orthorhombic AlInSb₂ (Amm2, #38); hybrid DFT (HSE06) (remark: doubtful: it includes the strain energy of another functional's geometry); energy relative to the composition-weighted average of InSb and AlSb in their Cmcm forms: 28.98 meV atom⁻¹
trigonal MnCo₃Ga₂ (P3̄m1, #164); DFT (r2SCAN); mean density of states in a window of roughly ±0.4 eV centred on EF: 0.644 states/eV per atom; spin polarization P close to the Fermi level: 13.85 %; maximum local spin moment: 3.235 μ_B
orthorhombic Ti₂ZnGe₃ (Amm2, #38), (010) slab, 3.7-Å-thick slab; SG4; E_vac − EF: 4.3 eV
SnGe2SeTe2 (Cm); PET-OMat-S (machine-learned potential) (remark: without LO-TO splitting); highest phonon wavenumber at q = 0 (without LO–TO splitting): 160 cm-1
Ca2PdH4 (I4/mmm), neutral Cu interstitial, 35-atom cell; DFT (r2SCAN); maximum atomic displacement in the host lattice: 0.813 angstrom
monoclinic YAgSe₂ (P2/m, #10); DFT (PBEsol); V/N: 25 A^3/atom
Hf2TiSiC4 (P3m1), Sc substituting for Ti, 1 in 4; r2SCAN+D3(BJ) (remark: doubtful: the moment doesn't fit the electron count, so bands are partly filled on this k-mesh); M_tot per cell: 0.875 μ_B; maximum local spin moment: 0.101 μ_B
monoclinic HfVSe₃Te (Cm, #8), nanosheet, 1 layer thick; rVV10; mean nearest-neighbour (NN) spacing: 2.623 angstrom; thickness t measured between outermost atomic centres: 3.527 angstrom; length of lattice vector a: 3.639 angstrom; cell parameter along the b axis: 6.401 angstrom
Zr₂Se₃Te, neutral Te monovacancy (V_Te) in a sheet, periodic cell with 36 atoms; hybrid DFT (HSE06); theoretical largest energy gap near the Fermi level: 1.049 eV; theoretical E_LUMO − E_HOMO: 0.000 eV
NiBiTe (Pmn21); rVV10 (remark: doubtful: it includes the strain energy of another functional's geometry); E_f: -0.1 eV atom⁻¹
trigonal Li₆Sn₂SiF₁₈ (P3, #143); r2SCAN+D3(BJ); V/N: 11 A^3/atom
tetragonal Mg₄ZnIn₅ (P4/mmm, #123), (101) slab, 12.6-Å-thick slab; HISS; theoretical E_gap: 0.0 eV